First-principles data

C14H10Cl4Fe2N8 in P21/c was studied in r²SCAN+rVV10, where its Néel temperature T_N equals 7.6 K, its mean-field transition temperature T_MF equals 21 K, its Curie–Weiss temperature equals 17 K, its magnon bandwidth equals 5.1 meV, its largest spin-wave velocity equals 0.41 km/s and its lowest spin-wave speed c_min equals 0.18 km/s. BaPd5Si2 in Immm was studied in DFT (r2SCAN), where its interband part of Im ε(ω) at a photon energy of 0.5 eV equals 49, its interband part of Im ε(ω) at a photon energy of 0.75 eV equals 36, its interband part of Im ε(ω) at a photon energy of 1 eV equals 29, its interband part of Im ε(ω) at a photon energy of 1.25 eV equals 21, its interband part of Im ε(ω) at a photon energy of 1.5 eV equals 19 and its interband part of Im ε(ω) at a photon energy of 2 eV equals 16. Within DFT (r2SCAN), CuO4P in I-4 is found to have a magnetic moment of 0.00 μ_B/atom. Within hybrid DFT (HSE06), C14H14CuN4O6 in P-1 is found to have a calculated band gap of 2.64 eV. F6KNa2Rh in P21/c was studied in DFT (r2SCAN), where its K 3p orbital occupancy per atom equals 6.0, its band center ε_3p − E_VBM of occupied K states equals -12.15 eV, its Rh 4d orbital occupancy per atom equals 7.1, its band center ε_4d − E_VBM of occupied Rh states equals -1.75 eV, its F 2p orbital occupancy per atom equals 5.7 and its band center ε_2p − E_VBM of occupied F states equals -4.08 eV. Within r²SCAN+rVV10, I6RbTl2Y in R3 is found to have an Y–I nearest-neighbor distance of 3.02 angstrom, a Tl–I nearest-neighbor distance of 3.42 angstrom and a Rb–I nearest-neighbor distance of 3.52 angstrom. C2H6N4O4PRb in Fdd2 was studied in r²SCAN+rVV10, where its average Bader volume of Rb equals 25.8 Å^3, its average Bader volume of C equals 4.2 Å^3, its average Bader volume of P equals 3.2 Å^3, its average Bader volume of O equals 17.0 Å^3, its average Bader volume of N equals 15.7 Å^3 and its average Bader volume of H equals 2.6 Å^3. In2S2Te in I41md was studied in r²SCAN+SOC, where its spin splitting ΔE_VB equals 0.00 meV, its conduction-band spin splitting Δ_c equals 17 meV and its spin-splitting strength α in the conduction band equals 0.50 eV Å. Within r²SCAN+rVV10, CsPbErBr6 in P312 is found to have an electron effective mass of 1.50 m0. Within DFT (r2SCAN), C8H17NO2 in P21 is found to have a r2SCAN band gap before spin-orbit correction of 5.46 eV. Within r²SCAN+rVV10, CsI4K2Rb in P2/m is found to have a Cs 5p orbital occupancy per atom of 6.0, a band center ε_5p − E_VBM of occupied Cs states of -6.84 eV, a Rb 4p orbital occupancy per atom of 6.0, a band center ε_4p − E_VBM of occupied Rb states of -9.52 eV, a K 3p orbital occupancy per atom of 6.0 and a band center ε_3p − E_VBM of occupied K states of -12.26 eV. Li2RhSi2 in R-3m was studied in DFT (r2SCAN), where its V_zz at the Li nucleus equals -0.08 ×10²¹ V/m², its EFG asymmetry (Li) equals 0.00, its magnitude of e²qQ/h at the Li site equals 0.079 MHz, its highest nuclear quadrupole resonance frequency of lithium equals 0.040 MHz, its V_zz at the Rh nucleus equals 2.30 ×10²¹ V/m² and its EFG asymmetry (Rh) equals 0.00.